formula  symmetry  system  method  remark  result
clean (-111) face of ZrO2 in the monoclinic phase  -  etch step PF3(g) → F (on 1 Zr) + PF2 (on 1 O and 2 Zr) (PF3 breaking its P-F bond), 1.33 nm² surface cell  r2SCAN+rVV10  -  vacuum-aligned HOMO level of the starting slab -6.88 eV; slab LUMO energy vs. vacuum before the reaction step -2.72 eV; change in surface-normal dipole per cell with products adsorbed vs. the pre-reaction surface (outward positive) -0.15 e Å
the reaction Ru(EtCp)(dmpd)* + O* → Ru(CH3C(CH)CHC(CH2)CH3)(EtCp)* + OH* on Ru(0001) precovered with 7.5 O per nm²  -  1.59 nm² cell, dmpd: 2,4-dimethylpentadienyl  harmonic transition-state theory on rev-vdW-DF2  this method missed its lab check on clean surfaces' barriers; may be too fast, as any rise to the separated fragments isn't counted  log₁₀(k_1/s⁻¹), forward step, per site with θ = 1 for each adsorbed reactant, T = 200 °C 6.8; log₁₀(k_1/s⁻¹), forward step, per site with θ = 1 for each adsorbed reactant, T = 300 °C 7.9; log₁₀(k_1/s⁻¹), forward step, per site with θ = 1 for each adsorbed reactant, T = 400 °C 8.8
(0001) surface of β-Si3N4 with NH2 and NH coverages of 6.0 and 6.0 nm⁻²  -  surface N atom (bonded to 2 Si, and to Ga of the adsorbate; 1.4 Å below the adsorbate-free surface's top heavy atom) beside the adsorbed product of the step N-GaMe2* + NH3 → N-GaMe(NH2)* + CH4 (earlier: GaMe3 binds at N-H and loses Me as CH4), 0.67 nm⁻² coverage  r2SCAN+rVV10  the product may have lower forms  shortest N–Si bond length 1.71 Å; d_max(N–Si) 1.72 Å; interatomic distance of the N-Ga bond (substrate to adsorbate) 1.94 Å
amorphous InZnO_x (In/Zn = 1/3)  -  Zn atom (bonded to 4 O; 2.36 Å from the defect) at interstitial H (charge -1; as a hydroxyl; nearest metals In at 2.3 Å, Zn at 2.4 Å, Zn at 2.6 Å, In at 2.7 Å and Zn at 2.7 Å)  r2SCAN  such values missed their lab check; a learned potential made the glass; it may ionize in a larger cell; metals trap two of the electrons, and in HSE06 such forms are almost never as stable as charge +1  zinc-67 quadrupolar coupling C_Q 17.4 MHz; asymmetry η_Q of the quadrupole coupling tensor 0.85
splitting of chemisorbed SiCl3OCH(CH3)2 into adsorbed SiCl2OCH(CH3)2 and a chlorine adatom on Si-terminated C54-type TiSi2(111)  -  -  harmonic transition-state theory on r2SCAN+rVV10//rev-vdW-DF2  the same calculation in rev-vdW-DF2 missed its lab check on barriers  log₁₀ of the forward rate constant k_f (s⁻¹) at 200 °C 3.8; log₁₀ of the forward rate constant k_f (s⁻¹) at 300 °C 5.3; log₁₀ of the forward rate constant k_f (s⁻¹) at 400 °C 6.4; log10 of the site-normalized backward rate constant in s⁻¹ at unit coverages, 300 °C -0.4; log10 of the reaction probability per incident gas molecule at 300 °C -7.4
YAl3N4  Cm  F interstitial, ordered alloy  r2SCAN with HSE06 band edges  a lower state may be missing  ZPL (e⁻ capture at q = 0) 2.33 eV; Franck-Condon shift d_FC for capture of an electron by a center of charge 0 0.88 eV; mean phonon energy E_ph for capture of an electron by the 0 charge state 68 meV; lower bound on the HR factor for electron capture at charge 0 13.0; classical energy barrier to non-radiative electron capture by the defect in charge state 0 0.59 eV; emission linewidth at 300 K for electron capture by the 0 charge state 0.62 eV
low-density a-InGaZnO4 (ρ = 5.24 g/cm³)  -  Zn atom (bonded to 4 O; 2.36 Å from the defect) at interstitial H (charge +1; as a hydroxyl; nearest metals Ga at 2.4 Å, Zn at 2.4 Å, In at 3.1 Å, Ga at 3.3 Å and Ga at 3.3 Å)  HSE06 on r2SCAN geometries  such values missed their lab check; a learned potential made the glass  zinc-67 quadrupolar coupling C_Q 34.2 MHz
the reaction iPr-amd* → CH3CH(CH2)NC(CH3)NCH(CH3)CH3* + H* on Al-terminated θ-CuAl2(001)  -  iPr-amd: N,N'-diisopropylacetamidinate  harmonic transition-state theory on RPBE//rev-vdW-DF2  -  log₁₀ of the forward rate constant k_f (s⁻¹) at 200 °C -2.2; log₁₀ of the forward rate constant k_f (s⁻¹) at 300 °C 0.3; log₁₀ of the forward rate constant k_f (s⁻¹) at 400 °C 2.1; log10 of the site-normalized backward rate constant in s⁻¹ at unit coverages, 300 °C 2.0